Simulation summary

DFT-r2SCAN predicts that Pd₄GeSe₈ [R3̄m] has a dip position in the reflection spectrum of 440 nm and a R at the reflectance dip of 47 %.

r2SCAN+rVV10 gives UAuBa₂S₅ [Cmc2₁] a total magnetic moment per atom of 0.2 μB/atom.

DFT-HSE06 predicts that MoCrYO₆ [P3̄1c] has a computed Eg of 2.7 eV.

DFT-r2SCAN gives Pt₂Ca₂Ba [I4/mmm] a worst-axis ρ0λ of 34.3 ×10⁻¹⁶ Ω m².

DFT-r2SCAN gives Co₆Hf₃Si₂ [Im3̄m] a 5d-projected local density of states at the Fermi level per eV per hafnium atom of 0.56, a 3d-projected local density of states at the Fermi level per eV per cobalt atom of 0.85 and a 3p-projected local density of states at the Fermi level per eV per silicon atom of 0.17.

DFT-r2SCAN gives Ga₃PdIr₂ [P4/mmm] a 5d-projected local density of states at the Fermi level per eV per iridium atom of 0.20, a 4d-projected local density of states at the Fermi level per eV per palladium atom of 0.15, a 4s-projected local density of states at the Fermi level per eV per gallium atom of 0.077 and a 4p-projected local density of states at the Fermi level per eV per gallium atom of 0.12.

r2SCAN+rVV10 predicts that RhClF₈ [P1̄] has a density-of-states mass of conduction electrons of 23 m0, a Nc at 300 K of 2.8e+21 cm⁻³, a separation between the lowest conduction band and the next one of the same spin of 0.02 eV, a mh* (DOS) of 19 m0, a valence band effective density of states Nv at 300 K of 2.1e+21 cm⁻³ and an energy separation to the next valence band of the same spin of 0.00 eV.

r2SCAN+rVV10 predicts that RuY₆Sb₂ [P6̄2m] has a computed band gap including spin-orbit coupling of 0.00 eV.

DFT-HSE06 gives VMnAsO₆ [P3̄1c] a computed Eg of 1.3 eV.

DFT-r2SCAN predicts that Pt₂RhYSi₂ [P3̄m1] has a CIELAB lightness of 79, a colour parameter a* of 3, a CIELAB b* (+ yellow, − blue) of 10 and a colour coordinate C* (CIELAB) of 10.

DFT-r2SCAN gives Cr₃VHf₂ [R3̄m] a formation energy of 0.1 eV atom⁻¹.

DFT-r2SCAN gives Ni2Rh4IrPt [P4/mmm] a real part of the dielectric constant at a wavelength of 633 nm of -28 and an imaginary part of the dielectric constant at a wavelength of 633 nm of 37.

r2SCAN+rVV10 predicts that Rb2SiS4 [C2/m] has an energy above hull (E_hull) of 0.0 meV atom⁻¹, a cohesive energy Ec of 3.83 eV atom⁻¹ and a mass density of 2.77 g cm⁻³.

r2SCAN+rVV10 predicts that In₂ScKCl₆ [R3̄] has a density-of-states mass of conduction electrons of 8.1 m0, a Nc at 300 K of 5.8e+20 cm⁻³, a gap to the next-higher conduction band of 0.00 eV, a hole effective mass of 3.4 m0, a mh* (DOS) of 4.3 m0 and a valence band effective density of states Nv at 300 K of 2.3e+20 cm⁻³.

DFT-r2SCAN gives ScHf3Pt4 [Pm] an interband imaginary permittivity ε″ at 0.5 eV of 61, an interband imaginary permittivity ε″ at 0.75 eV of 40, an interband imaginary permittivity ε″ at 1 eV of 29, an interband imaginary permittivity ε″ at 1.25 eV of 20, an interband imaginary permittivity ε″ at 1.5 eV of 17 and an interband imaginary permittivity ε″ at 2 eV of 17.

DFT-r2SCAN predicts that RuCaB₄ [Cmmm] has an unscreened intraband plasma energy of 3.16 eV, a minimum unscreened plasma energy over polarizations of 2.21 eV, a first (lowest) plasmon energy of 19.28 eV, a total solar absorptance of an opaque surface of 55 %, a T_vis of a 10 nm film of 31 % and a hyperbolic window width of 0.00 eV.

DFT-r2SCAN gives Ruddlesden-Popper barium orthoplumbate a Ba 5p electron count per atom (filled states) of 5.9, a DOS-weighted average of E − E_VBM over occupied Ba 5p states of -10.74 eV, a Pb 6s electron count per atom (filled states) of 0.9, a DOS-weighted average of E − E_VBM over occupied Pb 6s states of -6.64 eV, a Pb 6p electron count per atom (filled states) of 0.9 and a DOS-weighted average of E − E_VBM over occupied Pb 6p states of -2.99 eV.

DFT-r2SCAN gives HgAg₂SiSe₂S₂ [Fmm2] a K/μ of 3.72, a longitudinal sound velocity of 3.64 km s⁻¹, a transverse elastic wave velocity vt of 1.62 km s⁻¹, a Debye sound velocity vD of 1.83 km s⁻¹, a Debye temperature of 188 K and a κph,min of 0.46 W/mK.

r2SCAN+U gives MnLa₂O₅ [P2₁/c] a formation energy of -3.1 eV atom⁻¹.

r2SCAN+rVV10 predicts that GaRb₃Se₃ [C2/m] has an energy above hull (E_hull) of 7 meV atom⁻¹, a cohesive energy Ec of 3.21 eV atom⁻¹ and a mass density of 3.86 g cm⁻³.

DFT-r2SCAN gives Li₄O₆ [Cc] a d(log moment)/d(log volume) of 0.03 and a hydrostatic bulk modulus of 52.9 GPa.

DFT-r2SCAN predicts that AuCu₃Ba₂Sb₄ [P4̄m2] has a ħω_p of 4.32 eV, an RMS Fermi velocity of 7.14 ×10⁵ m/s, a resistivity–mean free path product (ρλ) of 20.4 ×10⁻¹⁶ Ω m², a lowest free-carrier plasma energy of 2.18 eV, a plasma frequency along the direction where it is highest of 5.06 eV and a resistivity scaling figure of merit ρλ for the best axis of 15.3 ×10⁻¹⁶ Ω m².

DFT-r2SCAN predicts that Pt₃Co [P4/mmm] has a real part of the dielectric constant at a wavelength of 633 nm of -16 and an imaginary part of the dielectric constant at a wavelength of 633 nm of 24.

DFT-r2SCAN predicts that ZnMn₂Sc₆ [Immm] has a density of states at the Fermi energy of 0.91 per eV per atom.